{"compound": "CaMn2Te3", "space_group": "P-3m1", "method": "DFT-PBE", "remark": "not the ground state", "magnetization M [μB per atom]": 1.62}
{"compound": "D023 MnPd3", "space_group": "I4/mmm", "system": "(001)-layered antiferromagnetic order", "method": "DFT-PBE", "magnetization M [μB per atom]": 0.00}
{"compound": "corundum V2O3", "space_group": "R-3c", "method": "DFT-PBE", "magnetization M [μB per atom]": 0.44}
{"compound": "TiCl3", "system": "two-dimensional structure", "method": "DFT-r2SCAN", "magnetization M [μB per atom]": 0.25}
{"compound": "CrSn7Ge2O20", "space_group": "C2/m", "method": "PBE+U", "magnetization M [μB per atom]": 0.07}
{"compound": "LaFeTe3", "space_group": "Pm-3m", "method": "r²SCAN+rVV10", "magnetization M [μB per atom]": 0.67}
{"compound": "CaFe2HfO6", "space_group": "R32", "system": "at 3 GPa", "method": "DFT-PBE", "magnetization M [μB per atom]": 0.59}
{"compound": "CoRhNiAl3", "space_group": "P3m1", "system": "on the lattice of IrRhNiAl3", "method": "WC", "magnetization M [μB per atom]": 0.13}